Calculated properties

Within r2SCAN, a nearest-neighbor As_N–F_N pair in GaN (in its lowest form at each charge) (remark: not checked against measurements) is found to have a lowest principal value of the elastic dipole (positive if it expands the crystal) (charge +2, Fermi level at the valence band top) of 22.6 eV, a middle principal value of the elastic dipole (positive if it expands the crystal) (charge +2, Fermi level at the valence band top) of 31.0 eV and a highest principal value of the elastic dipole (positive if it expands the crystal) (charge +2, Fermi level at the valence band top) of 33.7 eV.
Within PBEsol, a nearest-neighbor F_O–V_O pair in corundum (Al2O3) (in the lowest form on its migration path) (remark: the pair may not be bound; a rival form or path lies close; not checked against measurements) is found to have a lowest principal value of the elastic dipole (positive if it expands the crystal) (charge +3, Fermi level at the valence band top) of 0.2 eV, a middle principal value of the elastic dipole (positive if it expands the crystal) (charge +3, Fermi level at the valence band top) of 4.3 eV and a highest principal value of the elastic dipole (positive if it expands the crystal) (charge +3, Fermi level at the valence band top) of 23.6 eV.
Sc_Ti in hexagonal close-packed Ti was studied in PBEsol (remark: this method missed its lab check), where its lowest principal value of the elastic dipole (positive if it expands the crystal) equals 3.1 eV, its middle principal value of the elastic dipole (positive if it expands the crystal) equals 4.1 eV and its highest principal value of the elastic dipole (positive if it expands the crystal) equals 4.1 eV.
Within HSE06, a nearest-neighbor V_In–V_O pair in ZnGaInO4 [P2/m] (with its cations ordered, in its lowest form at each charge) (remark: not checked against measurements) is found to have a lowest principal value of the elastic dipole (positive if it expands the crystal) (charge -1, Fermi level at the valence band top) of -1.8 eV, a middle principal value of the elastic dipole (positive if it expands the crystal) (charge -1, Fermi level at the valence band top) of 4.2 eV and a highest principal value of the elastic dipole (positive if it expands the crystal) (charge -1, Fermi level at the valence band top) of 5.9 eV.
Within HSE06, Tc_C in diamond (C) (in its lowest form at each charge) is found to have a lowest principal value of the elastic dipole (positive if it expands the crystal) (charge 0) of 36.1 eV, a middle principal value of the elastic dipole (positive if it expands the crystal) (charge 0) of 36.1 eV and a highest principal value of the elastic dipole (positive if it expands the crystal) (charge 0) of 42.2 eV.
Within HSE06, a nearest-neighbor O_C–V_C pair in 4H-SiC [P63mc] (in its lowest form at each charge) (remark: not checked against measurements) is found to have a lowest principal value of the elastic dipole (positive if it expands the crystal) (charge 0) of -25.6 eV, a middle principal value of the elastic dipole (positive if it expands the crystal) (charge 0) of 2.8 eV and a highest principal value of the elastic dipole (positive if it expands the crystal) (charge 0) of 14.8 eV.
A nearest-neighbor B_Si–P_Si pair in beta-Si3N4 (in its lowest form at each charge) was studied in HSE06 (remark: the pair may not be bound; not checked against measurements), where its lowest principal value of the elastic dipole (positive if it expands the crystal) (charge -2, Fermi level at the valence band top) equals -15.8 eV, its middle principal value of the elastic dipole (positive if it expands the crystal) (charge -2, Fermi level at the valence band top) equals -6.0 eV and its highest principal value of the elastic dipole (positive if it expands the crystal) (charge -2, Fermi level at the valence band top) equals -2.0 eV.
Be_Co in B20 CoSi [P213] was studied in r2SCAN (remark: not checked against measurements), where its lowest principal value of the elastic dipole (positive if it expands the crystal) equals 0.7 eV, its middle principal value of the elastic dipole (positive if it expands the crystal) equals 0.7 eV and its highest principal value of the elastic dipole (positive if it expands the crystal) equals 2.5 eV.
A nearest-neighbor B_Si–V_O pair in zircon-type HfSiO4 (in its lowest form at each charge) was studied in HSE06 (remark: not checked against measurements), where its lowest principal value of the elastic dipole (positive if it expands the crystal) (charge +1, Fermi level at the valence band top) equals -12.3 eV, its middle principal value of the elastic dipole (positive if it expands the crystal) (charge +1, Fermi level at the valence band top) equals -10.6 eV and its highest principal value of the elastic dipole (positive if it expands the crystal) (charge +1, Fermi level at the valence band top) equals 0.1 eV.
Within HSE06, Li_Hf in monoclinic HfO2 (in its lowest form at each charge) (remark: not checked against measurements) is found to have a lowest principal value of the elastic dipole (positive if it expands the crystal) (charge -3, Fermi level at the valence band top) of 1.3 eV, a middle principal value of the elastic dipole (positive if it expands the crystal) (charge -3, Fermi level at the valence band top) of 2.7 eV and a highest principal value of the elastic dipole (positive if it expands the crystal) (charge -3, Fermi level at the valence band top) of 15.3 eV.
Within HSE06, a nearest-neighbor Li_Al–V_N pair in AlN (in its lowest form at each charge) (remark: not checked against measurements) is found to have a lowest principal value of the elastic dipole (positive if it expands the crystal) (charge 0) of 3.9 eV, a middle principal value of the elastic dipole (positive if it expands the crystal) (charge 0) of 6.0 eV and a highest principal value of the elastic dipole (positive if it expands the crystal) (charge 0) of 6.8 eV.
Within DD-r²SCAN, Ge on Si's site next to a vacancy of Si in diamond cubic Si [Fd-3m] (in its lowest form at each charge) (remark: the spin is unsure) is found to have a lowest principal value of the elastic dipole (positive if it expands the crystal) (charge -1, Fermi level at the valence band top) of -22.4 eV, a middle principal value of the elastic dipole (positive if it expands the crystal) (charge -1, Fermi level at the valence band top) of -8.2 eV and a highest principal value of the elastic dipole (positive if it expands the crystal) (charge -1, Fermi level at the valence band top) of -1.5 eV.